Calculated properties

Crystal	Symmetry	Case	Method	Result
Sr2NiN2	I4/mmm	-	r2SCAN	average frequency weighted by the Sr partial VDOS 133 1/cm; average frequency weighted by the Ni partial VDOS 214 1/cm; average frequency weighted by the N partial VDOS 412 1/cm
CaY2F8	Fmm2	-	r2SCAN	highest polar LO phonon frequency 540 1/cm
ZrSnF6	Fm-3m	-	r2SCAN	vibrational frequency with the highest IR intensity 400 1/cm; absolute infrared intensity of the most intense band 3650 km/mol; infrared intensity sum 4700 km/mol; highest polar LO phonon frequency 582 1/cm
erbium orthovanadate	I4_1/amd	at a temperature of 600 K	r2SCAN	median mean free path of heat carriers 14 nm; median group speed of heat-conducting phonon modes 2.9 km/s; thermal-conductivity-weighted median phonon lifetime 4.5 ps